First-principles data

Task: estimate the rev-vdW-DF2//r2SCAN+rVV10 result for the etch step HF(g) → F (on 1 Ti) + H (on 1 N) (HF splitting its H-F bond, starting over Ti and N) on (100)-oriented TiN with a clean surface (1.16 nm² surface cell) (remark: not checked against measurements).
Answer: energy of reaction, separated reactants to product -1.08 eV

Task: estimate the r2SCAN+rVV10 result for Zn and Ta co-doped wurtzite AlN (16.7% and 8.33% of cation sites, respectively) (fully relaxed, single Al36Zn8Ta4N48 SQS).
Answer: (Z*11 + Z*22)/2 of N, mean, with axis 3 along c -2.58 e and mean Z*∥(N), parallel to c -2.76 e

Task: estimate the hybrid DFT (HSE06) result for an interstitial O2 molecule in amorphous In-Ga oxide (In:Ga = 1:2) (at a site beside a void where it rests at charge 0 as a triplet O2 molecule, with O bonded to no metal, and O bonded to no metal) (remark: a learned potential made the glass; not checked against measurements, and a related check on crystals missed; one site in one model).
Answer: trap depth Ec − Et (0/2−) 1.06 eV, trap depth Ec − Et (0/−) 1.48 eV and trap depth Ec − Et (−/2−) 0.64 eV

Task: estimate the r2SCAN+rVV10 result for Ag2 cluster adsorbed on monolayer WSe2 (lowest-energy geometry found, no chemical reaction with the support) (remark: this method missed its lab check).
Answer: energy gain per atom on clustering of isolated adatoms (positive if clustering is favourable) 0.60 eV, reaction energy for cluster(N) → cluster(N−1) + isolated adatom, all adsorbed 1.19 eV, excess energy per atom relative to the bulk metal 1.87 eV and cluster binding energy per atom with respect to atoms in vacuum (> 0 if bound) 1.30 eV